Simulation summary

| Crystal | Space group | Case | Theory | Result |
|---|---|---|---|---|
| CrB-type ScSi(110) surface | Cmcm, #63 | top layer Sc, then Si | r2SCAN meta-GGA | Sc surface-atom displacement along the outward normal, referenced to the slab center -0.27 Å |
| InSb2S4F | C2/m | (20-1) surface, ending in S over Sb | r2SCAN+rVV10 | S surface-atom displacement along the outward normal, referenced to the slab center -0.01 Å |
| Sb₂Te₂S(0001) surface | R3̄m, #166 | top layer Te, then Sb | r2SCAN+rVV10 | Te surface-atom displacement along the outward normal, referenced to the slab center -0.01 Å |
| Pd(SeO₃)₂(011) surface | P2₁/c, #14 | top layer O, then Se and O | r2SCAN meta-GGA | O surface-atom displacement along the outward normal, referenced to the slab center -0.04 Å |